Computed values

Formula, Symmetry, System, Theory, Remark, Result
α-cristobalite SiO2(101) at 4.9 OCH3/nm², -, "etch step (*O)3Si(OCH3) + HCl(g) → (*O)2SiCl(OCH3) + *OH (HCl breaking the Si-O back bond), simulation box with 1.63 nm² in-plane area", r2SCAN+rVV10, this method missed its lab check on barriers, "activation barrier relative to the adsorbed reactants 1.50 eV; energy of the transition state with respect to the infinitely separated reactants 1.11 eV; Ea,rev 0.10 eV; overall activation energy (maximum energy increase from any state to any subsequent state) 1.50 eV"
"rearranged form of amorphous Si3N4 with NH2 and NH, then modified (added HF: 3.4 per nm²)", -, "recoil ejection of SiF(NH2) from the surface, kick along the outward normal to the group SiF(NH2) as a whole, which has 2 Si-N bonds to the surface and whose Si lies 2.02 Å below the highest atom, 1.16 nm² cell at 0 K", DFT (r2SCAN), not checked against measurements; a learned potential made the glass, neutral SiF(NH2) removal energy at frozen geometry 8.57 eV
reaction MoH2Cp2* → MoHCp2* + H* on Mo(321) precovered with 10.8 NH per nm², -, slab area 1.67 × 10⁻¹⁴ cm² per cell, harmonic transition-state theory on r2SCAN+rVV10//rev-vdW-DF2, "the same calculation in rev-vdW-DF2 missed its lab check on clean surfaces' barriers; no saddle, as the path falls straight to the products; may be too fast, as any rise to the separated fragments isn't counted", "log10 of the reactive sticking coefficient at 300 °C, neglecting site blocking by the layer 0.0"
amorphous indium-gallium oxide (1:2 In:Ga), -, "Ga atom (bonded to 5 O; to 4 O without the defect; 2.54 Å from the defect) at interstitial H (charge +1; as a hydroxyl; nearest metals Ga at 2.2 Å, Ga at 2.4 Å, Ga at 2.5 Å, In at 2.9 Å and Ga at 3.3 Å)", LAK on r2SCAN geometries, such values missed their lab check; a learned potential made the glass, ⁷¹Ga quadrupolar coupling constant C_Q -15.5 MHz
Si(001)-(2×1) surface terminated with hydrogen except at the reaction site, -, "band of the umbrella of SiH3 bonded to Si (one mode per cell) at the reacting site after the step Si2H6(g) → SiH3* + SiH3* (at the two atoms of one dimer (bare Si and bare C)), computational cell 2.4 nm² in area", DFT-PBEsol, "not checked against measurements; the product may have lower forms; rough, from few k-points", IR intensity per cell summed over both in-plane directions 75 km/mol
tetragonal Ti2CN, I41/amd, "B_{i}, most stable site, B next to 1 N and 2 C and 1 Ti, B taken from α-rhombohedral B", RPBE on rescaled r2SCAN geometries, not checked against measurements, energy of solution ΔE_sol (ZPE not included) 3.26 eV
bare (100) facet of CaO, -, "reaction Ca(HCOO)2* + 2 H* (on O) → Ca vacancy holding 2 H + Ca(HCOO)2(g) at a top Ca atom (originally bonded to 5 O), periodic surface cell, 1.37 nm² in area", rev-vdW-DF2//r2SCAN+rVV10, not checked against measurements; a state may be metastable, energy change on desorption of the etch product 3.68 eV
bare Cu(110), -, "O atom (in ClMoO2; bonded to Mo, and to Cu of the surface) of the adsorbed product of the step MoO2Cl2 → MoO2Cl* + Cl*, coverage 0.93 per nm²", r2SCAN ΔSCF on r2SCAN+rVV10 geometries, "its lab check passed, but had no case like this; not fully relaxed in its magnetic state; the product may have lower forms", "EB(O 1s) (EF = 0, calibrated to one experimental line) 530.21 eV"
NH2-containing Si_3≡Si dangling-bond site near the Si2N2O/Si(001) interface, -, "in the silicon, 1.0 Å away from interface 2", hybrid DFT (HSE06), "one site in one model; the site was built around H, so may be tight; a lower structure may be missing; the passivant also bonds to other atoms; its depth differs with its charge; not checked against measurements", "ΔE of passivation with N2 and H2 molecular references at EF = E_midgap(Si), negative = exothermic -1.59 eV; reaction energy for passivation by NH3 with release of 1/2 H2 (EF at Si mid-gap, negative = exothermic) -0.48 eV"
amorphous indium-zinc oxide (2:1 In:Zn), -, "In atom (bonded to 5 O; to 6 O without the defect; 3.44 Å from the defect) at interstitial H (charge +1; as a hydroxyl; nearest metals Zn at 2.4 Å, In at 2.6 Å, Zn at 2.8 Å, In at 2.9 Å and In at 2.9 Å)", LAK on r2SCAN geometries, "such values missed their lab check, which had only other elements; a learned potential made the glass", C_Q (e²qQ/h) of ¹¹⁵In -195 MHz
"hydroxylated (-111) surface of monoclinic HfO2 (2.3 terminal OH/nm², 2.3 bridging OH/nm², 2.3 H2O/nm²)", -, "surface Hf atom (bonded to 6 O, and to N of the adsorbate; 1.9 Å below the adsorbate-free surface's top heavy atom) beside the adsorbed product of the step O-H* + SiH(NMe2)3 → O-SiH(NMe2)2* + HNMe2, adsorbed at a surface density of 0.76 × 10¹⁴ per cm²", r2SCAN on r2SCAN+rVV10 geometries, the product may have lower forms, Bader charge on Hf in the ground state 2.66 e; q_Bader(Hf) with the core hole (hole charge included) 2.77 e
surface reaction HCOOH_ads → COOH_ads + H_ads on Ir(111) with 3.9 × 10¹⁴ cm⁻² of preadsorbed CO, -, slab area 1.03 × 10⁻¹⁴ cm² per cell, optB88-vdW//rev-vdW-DF2, not checked against measurements, reaction energy with each species adsorbed separately -0.39 eV
hexagonal TiB2, P6/mmm, "one N atom captured by the B monovacancy, N neighboring 3 B, incl. B vacancy formation, μ_N from N2(g), μ_B from pure B", PBEsol on rescaled r2SCAN geometries, not checked against measurements, energy of solution ΔE_sol (ZPE not included) 2.54 eV; dissolution energy with r2SCAN zero-point correction 2.55 eV
monoclinic ZrO2, P21/c, "nearest-neighbor Ga_{Zr}–Cl_{O} pair, charge +1, spin 1/2, on the O site with 3 Zr at a mean 2.09 Å, about C1 symmetry, nucleus: Zr with 7 O at 2.06 to 2.37 Å, 2.11 Å from the atom with the most spin", r2SCAN on HSE06 geometries, this charge is never the stable one, e²qQ/h (⁹¹Zr) -33.4 MHz; site spin magnetisation (Voronoi-cell integration) -0.007 electrons
abstraction reaction SnCl2 + SiCl3 → SnCl + SiCl4 in the gas phase, -, -, PBE0-D3(BJ)//ωB97X-D3(BJ), the same calculation in ωB97M-V missed its lab check on activation energies, H(TS) − H(separated reactants) at 298 K on the doublet (S = 1/2) surface -37.5 kJ mol⁻¹
amorphous gallium-zinc oxide (1:2 Ga:Zn), -, "Zn atom (bonded to 4 O; 3.78 Å from the defect) at interstitial H (charge -1; as a hydroxyl; nearest metals Ga at 2.4 Å, Ga at 2.5 Å, Zn at 2.8 Å, Ga at 2.8 Å and Zn at 3.3 Å)", DFT (r2SCAN), "such values missed their lab check; a learned potential made the glass; it may ionize in a larger cell; metals trap two of the electrons, and in HSE06 such forms are almost never as stable as charge +1; includes a lasting rearrangement of the glass", zinc-67 quadrupolar coupling C_Q 17.9 MHz; asymmetry parameter of the nuclear quadrupole interaction 0.59
O3 on CO-precovered Ru(0001) (9.8 CO/nm²), -, slab area 1.02 × 10⁻¹⁴ cm² per cell, rev-vdW-DF2, this method missed its lab check on clean surfaces; an adsorbed state may be short-lived; it may split as it lands, binding energy to the surface (negative if bound) -2.96 eV
cubic LiAl3, Pm-3m, nearest-neighbor V_{Al}–O_{i} pair, RPBE, not checked against measurements; may not be converged with the cell's size, "formation energy relative to the most stable O site in the extreme Al-rich limit, where a native defect has zero formation energy 0.84 eV; formation energy relative to the most stable O site in the extreme Li-rich limit, where a native defect has zero formation energy 0.72 eV; E_f − E_f,min for O sites at mid-range chemical potentials 0.78 eV"
cubic Al2Au, Fm-3m, "vacancy-assisted osmium migration, Al-site species + V_Al pair, chemical-potential range cut off by elemental precipitation or spontaneous vacancies, stability against other compounds not imposed", RPBE on r2SCAN geometries, the same calculation in r2SCAN missed its lab check; diffusion in real samples may be far faster, "activation energy of diffusion with equilibrium vacancies, Au-rich 1.47 eV; activation energy of diffusion with equilibrium vacancies, Al-rich 2.10 eV"
nitrided SiO2 on Si(001), -, Si atom (bonded to 1 N at 1.85 Å and 3 Si at 2.33 to 2.45 Å; bonded to the added N; 2.4 Å into the Si from the interface) at a Si dangling bond (backed by three Si) with N in place of the Si (charge 0; 1.8 Å into the Si from the interface) in a stack, r2SCAN ΔSCF on HSE06 geometries, atoms' shifts narrowly missed their lab check; one small model of the interface; the frozen core made Si's shifts 12% too large in test molecules, Si 2p chemical shift relative to the same atom in the absence of the defect 0.98 eV
a-Al2O3 (7.2 OH/nm²), -, "gain peak (mostly the O-H stretch of hydrogen-bonded OH bonded to two Al) in the infrared difference spectrum (after less before, reacting groups only, field normal to the surface, 20 cm-1 line width) of the step O-H* + HfCl4 → O-HfCl3* + HCl, computational cell 1.1 nm² in area", r2SCAN+rVV10, "not checked against measurements; one small patch, and a learned potential made the glass; other bonds also changed, which the equation doesn't show; the product may have lower forms", infrared intensity per cell of a single line as high as the gain peak 68 km/mol
reaction Si2Cl6* → SiCl2SiCl3* + Cl* on Si-terminated ZrSi2(021) (axes c < a < b), -, -, r2SCAN+rVV10//rev-vdW-DF2, the same calculation in rev-vdW-DF2 missed its lab check; DFT didn't follow the whole path, "apparent activation barrier, referenced to the gas-phase reactant -0.28 eV"
"amorphous mixed oxide of indium, gallium and zinc in the atomic proportions 1:1:2", -, "O atom (bonded to 1 In, 1 Ga and 2 Zn; 3.99 Å from the defect) at interstitial H (charge -1; as H on metal; nearest metals Zn at 1.6 Å, Ga at 1.8 Å, Zn at 2.9 Å, Ga at 3.0 Å and Ga at 3.3 Å)", LAK on r2SCAN geometries, such values missed their lab check; a learned potential made the glass; usually not the lowest form at this charge; includes a lasting rearrangement of the glass, ¹⁷O quadrupole coupling C_Q (eQV_zz/h) 3.02 MHz
gas-phase abstraction Rh(C2H4)2(acac) + Br → Rh(CH3C(O)CHC(CH2)O)(C2H4)2 + HBr, -, acac: acetylacetonate, PBE0-D3(BJ)//ωB97X-D3(BJ), the same calculation in ωB97M-V missed its lab check on activation energies; the saddle lies below the separated products, H(TS) − H(separated reactants) at 298 K on the doublet (S = 1/2) surface 7.8 kJ mol⁻¹